DFT results

With PET-OMat-S (machine-learned potential), we obtain for MgZn₃S₂Se₂ in Pm, no. 6 an enthalpy of formation of -0.90 eV atom⁻¹.
With PBEsol, we obtain for a carbon-on-nitrogen substitution (site 6 of 7) in Hf₂Ti₂Cr₃N₇ in R3m, no. 160 (14.3% C) an electronic DOS in a window of about ±0.4 eV centered on the Fermi energy of 0.344 states/eV per atom, a DOS spin polarization near EF of -6.07 %, a total spin magnetic moment of the cell of 5.993 Bohr magnetons and a max. atomic spin moment ms of 1.984 Bohr magnetons.
Calculations on a cadmium-on-gallium substitution in La₃Ni₄Ga₂ in C2/m, no. 12 (1 in 6) with rev-vdW-DF2 (remark: doubtful: it includes the strain energy of another functional's geometry) yield an energy of substitution of 1.01 eV.
With HSE06, we obtain for Ge substituting for Ga (site 6 of 7) in Ga7AlP2As6 in R3m (1 in 21) (remark: doubtful) a total spin magnetic moment of the cell of 0.000 Bohr magnetons and a max. atomic spin moment ms of 0.000 Bohr magnetons.
Calculations on Zn₂Au₁₀Ga₉Sb₉ in Cm, no. 8 (middle pair) with PBEsol (remark: doubtful: the reference from which the result counts may be unsound) yield a defect–defect interaction energy (negative if attractive) of 0.000 eV.
With r²SCAN, we obtain for a bismuth-on-calcium substitution in antiperovskite Ca₃SnO (1 in 21) a relative change in mean atomic volume of 1.647 %.
With r²SCAN, we obtain for Au₆Cu₅In in P2/m, no. 10 a unit-cell edge length a of 4.499 Å, a unit cell dimension b of 6.134 Å, a cell length c of 6.784 Å, a crystal density of 14.55 g/cc, a mean NN distance of 2.661 Å and an angle β between the conventional lattice vectors a and c of 100.3 deg.
Calculations on rock-salt CrN in Fm-3m, no. 225 with LDA (remark: not the ground state) yield a magnetic moment per atom of 0.75 μB/atom.
With HSE06, we obtain for Au substituting for Zn (site 2 of 5) in MgZn5Te6 in P3m1 (1 in 15) (remark: doubtful: it includes the strain energy of another functional's geometry) an energy of substitution of 1.83 eV.
Calculations on Ca₂Mg₅Y(1 0 0) surface in I4/mmm, no. 139 (5.3 Å film) with r2SCAN+D3(BJ)-ATM yield an electronic DOS in a window of about ±0.2 eV centered on the Fermi energy of 0.932 states/eV per atom.
Calculations on a neutral selenium vacancy in Fe₂Te₃Se in Pm, no. 6 (24-atom cell) with HSE06 yield a mean outward relaxation of the nearest neighbours around the defect of 0.111 Å and a maximum displacement of a host atom from its unrelaxed position of 0.228 Å.
Calculations on a film, in (101) orientation, of TaAu (about 12 Å thick ({111} on the underlying cubic axes)) with r²SCAN yield an electronic DOS in a window of about ±0.2 eV centered on the Fermi energy of 0.680 states/eV per atom.
Calculations on a neutral P vacancy (site 3 of 3) in InGa6P7 in R3 (28-atom cell) with r²SCAN yield a total spin magnetic moment of the cell of 1 Bohr magnetons and a max. atomic spin moment ms of 0.081 Bohr magnetons.
Calculations on Pd₂NiTe₂(0 1 0) surface in Ibam, no. 72 (11.3 Å film) with r²SCAN yield a mean NN distance of 2.590 Å, a geometric slab thickness excluding atomic radii of 9.113 Å and a shortest interatomic contact of 2.530 Å.
Calculations on BaMgCu2Si2 in P-3m1 with mTASK yield an electronic DOS in a window of about ±0.4 eV centered on the Fermi energy of 0.382 states/eV per atom.
Calculations on BaScAu in P4/nmm with PBEsol yield an electronic DOS in a window of about ±0.2 eV centered on the Fermi energy of 1.460 states/eV per atom, a Hill shear modulus of 11.81 GPa, a VRH-averaged elastic modulus E of 32.41 GPa, an elastic constant C11 of 58.66 GPa, an elastic constant C12 of 35.98 GPa and an elastic constant C13 of 33.36 GPa.
Calculations on La₂Au₆Al(11-20) surface in P-3m1, no. 164 (6.3 Å film) with SevenNet-l3i5 (machine-learned potential) yield a γ_surf of 0.69 J/m².
With r2SCAN+rVV10, we obtain for Sc substituting for Nb in Zr2Nb3Fe in R-3m (8.33% Sc) an electronic DOS in a window of about ±0.4 eV centered on the Fermi energy of 0.846 states/eV per atom.
Calculations on a palladium-on-gold substitution in LiAuP₂ in Cc, no. 9 (1 in 10) with r2SCAN+SOC (remark: doubtful: it includes the strain energy of another functional's geometry) yield an energy of substitution of 0.42 eV.
With HSE06, we obtain for K₃F₂Br in Immm, no. 71 a calculated smallest valence-to-conduction band gap at the same k-point of 5.839 eV.
Calculations on Sn5GeSe6 in C2/m with MACE-MPA-0 (machine-learned potential) yield a B0 of 48 GPa.
With LDA, we obtain for a neutral indium vacancy (site 3 of 5) in In₅Ga₂P₃As₄ in Cm, no. 8 (42-atom cell, from the pure elements) (remark: doubtful: it includes the strain energy of another functional's geometry) a defect formation energy of 4.03 eV.
Calculations on WNiSi(0 0 1) surface in Pnma, no. 62 (10.4 Å film) with HSE06 (remark: doubtful: it includes the strain energy of another functional's geometry) yield a γ_surf of 2.89 J/m².
With r²SCAN, we obtain for La₃AlO in Cmcm, no. 63 a cell volume per atom of 25.9 Å³ per atom.